Computed values

Compound  Symmetry  Case  measured  Functional  Remark  Result
FeAg12In3  P4/mmm  -  -  MACE-MPA-0 (machine-learned potential)  -  formation energy 0.1 eV per atom
WInOBr4  C2/m  biaxially strained by -1.5% in the (100) plane  -  rev-vdW-DF2  -  volume 25 Å³ per atom
Co2AgSb4  R-3m  -  -  OFR2  doubtful: it includes the strain energy of another functional's geometry  formation energy 0.0 eV per atom
Cs4RbLiO2Se  P4/mmm  -  -  HSEsol  -  calculated smallest direct gap 1.899 eV
ordered In0.2Al0.8P0.8Sb0.2  Imm2  -  -  SOGGA11  -  formation energy -0.5 eV per atom
K2Ag2TiSe4  C222  -  -  PBEsol  doubtful  electron effective mass 0.80 electron masses
LuWO4  I4_1/a  -  -  optPBE-vdW  doubtful: the average over energy may be far from the value at the Fermi level itself, and can even change the other way  density of states within about 0.4 eV of the Fermi level 0.583 states/eV per atom
V4RhPt  F-43m  -  -  SCAN  -  density of states within about 0.2 eV of the Fermi level 0.818 states/eV per atom
Ta4Al23  P6_3/mmc  -  -  SevenNet-0 (machine-learned potential)  -  volume 17 Å³ per atom
PtRuGeSi  Pm  -  -  r2SCAN  -  density of states within about 0.2 eV of the Fermi level 0.102 states/eV per atom
Sr2CoCuP2  P-6m2  -  -  WC  -  density of states within about 0.2 eV of the Fermi level 0.670 states/eV per atom
Ge4SF6  R3  -  -  r2SCAN+rVV10  -  electron effective mass 0.87 electron masses
Cu5Co3PtNi  P4mm  -  -  PBEsol  doubtful  density of states within about 0.2 eV of the Fermi level 1.098 states/eV per atom; spin polarisation near the Fermi level -64.92 %
YHfNO2  I2_12_12_1  at a pressure of 5 GPa  -  HSE06  -  longest distance from Y to its first shell of neighbours 2.350 Å; change in volume -2.414 %
C10H6S2  P-1  -  -  HSE06+D3  -  density 1.507 g/cm³; mean distance to the nearest neighbour 1.220 Å; lattice constant a 5.777 Å; lattice constant b 7.746 Å; lattice constant c 9.703 Å; mean distance from the S site to its 2 nearest neighbours 1.723 Å
C12H12I4CuN2  P-1  -  -  BEEF-vdW  doubtful: a missing or small moment may come from starting with too little spin, or none  calculated band gap 0.0 eV
Cd2Al2Se3Te2  P-3m1  -  -  rev-vdW-DF2  -  electron effective mass 0.31 electron masses
HfNbZn6  P4/mmm  -  -  PBEsol  -  bulk modulus 126 GPa
Co2Ni2Cu3  Imm2  at a pressure of 16 GPa  -  PBEsol  -  volume 10 Å³ per atom
CaIrO3-type aluminum oxide  -  -  Al2O3 (phase not stated): density 3.97 g/cm³ (fibre)  r2SCAN  -  lattice constant a 2.647 Å; lattice constant b 8.842 Å; lattice constant c 6.961 Å; density 4.156 g/cm³; mean distance to the nearest neighbour 1.861 Å
Y2Ni6AlTl3  C2/m  biaxially strained by +3% in the (100) plane  -  r2SCAN  -  lattice constant a 10.04 Å; lattice constant b 8.612 Å; lattice constant c 5.804 Å; density 9.290 g/cm³; mean distance to the nearest neighbour 2.539 Å; shortest distance from Tl to its first shell of neighbours 2.545 Å
Pd3TaTeSe7  Pm  +1.2% strain applied along the [001] axis  -  mBEEF  -  calculated band gap 0.0 eV
Mo2InGaO8  Imm2  at 5 GPa  -  r2SCAN  -  longest distance from Mo to its first shell of neighbours 2.037 Å; change in volume -2.188 %
Ba2LaBiO6  R-3  -  Ba2LaBiO6 (monoclinic double perovskite, C2/m): optical gap 1.77 eV (powder, diffuse reflectance)  TM  -  calculated band gap 2.4 eV